Simulation summary

[HSE06 on r²SCAN+rVV10 geometries] freestanding ZrO2 membrane with (110) faces and 4 cation layers, derived from the tetragonal P42/nmc polymorph, 2 adsorbed H2O per face per 26 Å² surface unit cell, indices based on a 3.6 × 3.6 × 5.2 Å unit cell (remark: not checked against measurements; sensitive to the arrangement of H; the k-mesh can miss a band edge): electron affinity (from the bulk band edge, mean of both faces) = 0.98 eV
[r²SCAN+rVV10] freestanding (-111)-oriented monoclinic HfO2 (P21/c) thin film with a thickness of 5 cation layers, bare slab subjected to a biaxial strain of -1.5% (remark: not checked against measurements; the k-mesh can miss a band edge): electron affinity (from the bulk band edge, mean of both faces) = 2.83 eV